Calculated properties

Compound; System; Functional; Remark; Result
initially clean Ag(111) after adsorption of 4.6 I atoms per nm²; reaction 1/2 I2(g) → I(surface), 0.86 nm² cell; rev-vdW-DF2//r²SCAN+rVV10; r2SCAN+rVV10 missed its lab check; "mean energy of reaction for building up this coverage from zero -1.56 eV; interval-averaged reaction energy (coverage from 3.5/nm² to the current coverage) -1.59 eV"
H/NiAl(110) with 26.0 H atoms nm⁻² adsorbed on the originally clean surface; reaction 1/2 H2(g) → H(surface), 0.92 nm² cell; rev-vdW-DF2//r²SCAN+rVV10; "r2SCAN+rVV10 missed its lab check; a rebuilt layer, which a real surface needn't reach"; "mean energy of reaction for building up this coverage from zero 0.04 eV; interval-averaged reaction energy (coverage from 17.3/nm² to the current coverage) 0.35 eV"
initially bare CoSi2(111), ending in a Si-Co-Si trilayer, after adsorbing 16.4 H per nm²; reaction H(g) → H(surface), 1.10 nm² cell; r²SCAN+rVV10; not checked against measurements; mean energy of reaction for building up this coverage from zero -2.68 eV
initially clean Ge(100)-p(2×2) with buckled dimers after adsorption of 6.3 HCl molecules per nm²; reaction HCl(g) → HCl(surface, split or whole), 1.28 nm² cell; HSE06//r²SCAN+rVV10; "r2SCAN+rVV10 missed its lab check on metals; a rebuilt layer, which a real surface needn't reach"; "mean energy of reaction for building up this coverage from zero -0.95 eV; interval-averaged reaction energy (coverage from 4.7/nm² to the current coverage) -0.07 eV"
α-quartz SiO2(0001) with 9.7 geminal silanols per nm², after replacing 3.5 OH per nm² by F; reaction OH(surface) + 1/2 F2(g) → F(surface) + 1/2 O2(g) + 1/2 H2(g), 1.44 nm² cell; rev-vdW-DF2//r²SCAN+rVV10; not checked against measurements; mean energy of reaction for building up this coverage from zero -0.44 eV
m-HfO2(-111), initially bare, θ(HF) = 1.5 nm⁻²; reaction HF(g) → HF(surface, split or whole), 1.31 nm² cell; r²SCAN+rVV10; not checked against measurements; "mean energy of reaction for building up this coverage from zero -2.22 eV; interval-averaged reaction energy (coverage from 0.8/nm² to the current coverage) -2.20 eV"
hydroxylated monoclinic ZrO2 (-111) slab, 4.5 bridging OH per nm², 0.8 OH per nm² replaced by Cl; reaction OH(surface) + 1/2 Cl2(g) → Cl(surface) + 1/2 O2(g) + 1/2 H2(g), 1.33 nm² cell; RPBE//r²SCAN+rVV10; not checked against measurements; mean energy of reaction for building up this coverage from zero 0.91 eV
initially bare β-Si3N4(10-10), after replacing 4.5 N per nm² by 3 F each; reaction N(surface) + 3/2 F2(g) → 3 F(surface) + 1/2 N2(g), 1.32 nm² cell; r²SCAN+rVV10; "not checked against measurements; a rebuilt layer, which a real surface needn't reach"; mean energy of reaction for building up this coverage from zero -13.32 eV
AlN(10-10) (initially clean) + 6.5 HCl(ads) per nm²; reaction HCl(g) → HCl(surface, split or whole), 0.93 nm² cell; RPBE//r²SCAN+rVV10; not checked against measurements; "mean energy of reaction for building up this coverage from zero -2.52 eV; interval-averaged reaction energy (coverage from 4.3/nm² to the current coverage) -1.75 eV"
initially bare Ru(0001), after adsorbing 15.9 Cl per nm²; reaction HCl(g) → Cl(surface) + 1/2 H2(g), 0.76 nm² cell; r²SCAN+rVV10; "this method missed its lab check; a rebuilt layer, which a real surface needn't reach"; mean energy of reaction for building up this coverage from zero -0.64 eV
initially clean w-ZnO(10-10) after exchanging 6.0 O per nm² for 2 Br each; reaction O(surface) + 2 HBr(g) → 2 Br(surface) + H2O(g), 1.34 nm² cell; rev-vdW-DF2//r²SCAN+rVV10; not checked against measurements; "mean energy of reaction for building up this coverage from zero -2.04 eV; interval-averaged reaction energy (coverage from 4.5/nm² to the current coverage) -1.27 eV"
initially bare Al(110), after adsorbing 13.3 I per nm²; reaction 1/2 I2(g) → I(surface), 0.90 nm² cell; rev-vdW-DF2//r²SCAN+rVV10; "r2SCAN+rVV10 missed its lab check; a rebuilt layer, which a real surface needn't reach"; "mean energy of reaction for building up this coverage from zero -1.19 eV; interval-averaged reaction energy (coverage from 8.9/nm² to the current coverage) -0.74 eV"